crystal, symmetry, case, method, remark, magnetic moment per atom [Bohr magnetons per atom]
TbAgTe₂, P-42₁m, -, PBEsol+SOC, not the ground state, 1.48
(100)-oriented Co₂Ni₃Al₂ surface, C2/m, film thickness 3.7 Å, PBEsol, -, 0.55
(110)-oriented Zr₄FeCu₃ surface, P4/mmm, film thickness 11.3 Å, PBEsol, -, 0.02
ZnReF6, R-3, "(11-20) surface, 5.2 Å film", PBEsol, -, 0.38
cubic perovskite SrMnO₃, -, -, HSE06, -, 0.60
Pd2Ni3, R-3m, "(10-11) surface, 9.0 Å film", r²SCAN+rVV10, -, 0.62
(110)-oriented Mn₂As₂O₇ surface, C2/m, film thickness 5.2 Å, PBEsol, not the ground state, 0.91
Fe4Al3, I4/mmm, -, HSE06, -, 1.50
(110)-oriented IrRhCoAl₃ surface, P4mm, film thickness 6.2 Å, HSEsol, doubtful, 0.19
Rh4Co, I4/m, "(110) surface, 4.2 Å film", PBEsol+SOC, -, 0.94
Co₂AgAl₄, R-3m, -, r2SCAN, -, 0.25
LaMoO4, C2/c, "(010) surface, 11.4 Å film", PBEsol, -, 0.17